First-principles data

Compound; Space group; System; Method; Remark; Result
SrCaZn2Te2O10; C2; -; r2SCAN; doubtful; hole mass (harmonic mean over directions) 2.030 m_e
Al4N2PSb; Cm; -; HSE06; -; calculated band gap 0.00 eV
MgTiIrAl; F-43m; under biaxial strain of +0.8% in the (001) plane; WC; -; calculated band gap 0.87 eV
LaPtC2; Amm2; -; PET-OMat-S (machine-learned potential); -; bulk modulus 135 GPa